Computed values

We ran r2SCAN meta-GGA on S in an interstitial position (S_i) in TaN (P-62m) (lowest-energy site, S kicks out N and occupies its site, S coordinated by 5 Ta and 6 N, host N displaced off-lattice) and found that its shortest S-Ta distance is 2.26 Å, its shortest S-N distance is 2.33 Å and its distance of S from the nearest ideal N site (a vacated one) is 0.13 Å.